Computed values

r2SCAN+rVV10 predicts that La₁₀Bi₃Sb₃ (P-62m) has a plasma frequency of 2.17 eV, a root mean square (RMS) electron velocity on the Fermi surface of 3.19 ×10⁵ m/s, a bulk resistivity × electron mean free path of 39.0 ×10⁻¹⁶ Ω m², a plasma frequency along the direction where it is lowest of 1.73 eV, a plasma frequency along the direction where it is highest of 2.85 eV and a resistivity scaling figure of merit ρλ for the best axis of 25.5 ×10⁻¹⁶ Ω m².
r2SCAN gives ScPd₄Au₅ (P-1) a plasma frequency of 4.76 eV, a root mean square (RMS) electron velocity on the Fermi surface of 6.95 ×10⁵ m/s, a bulk resistivity × electron mean free path of 15.8 ×10⁻¹⁶ Ω m², a plasma frequency along the direction where it is lowest of 4.09 eV, a plasma frequency along the direction where it is highest of 5.55 eV and a resistivity scaling figure of merit ρλ for the best axis of 12.2 ×10⁻¹⁶ Ω m².
r2SCAN+rVV10 gives Sr₂InN (Cmcm) a plasma frequency of 2.51 eV, a root mean square (RMS) electron velocity on the Fermi surface of 3.99 ×10⁵ m/s, a bulk resistivity × electron mean free path of 34.4 ×10⁻¹⁶ Ω m², a plasma frequency along the direction where it is lowest of 0.81 eV, a plasma frequency along the direction where it is highest of 3.58 eV and a resistivity scaling figure of merit ρλ for the best axis of 18.3 ×10⁻¹⁶ Ω m².
r2SCAN gives Lu₅Ir₃ (P6₃/mcm) a plasma frequency of 2.51 eV, a root mean square (RMS) electron velocity on the Fermi surface of 3.45 ×10⁵ m/s, a bulk resistivity × electron mean free path of 29.5 ×10⁻¹⁶ Ω m², a plasma frequency along the direction where it is lowest of 2.50 eV, a plasma frequency along the direction where it is highest of 2.51 eV and a resistivity scaling figure of merit ρλ for the best axis of 28.0 ×10⁻¹⁶ Ω m².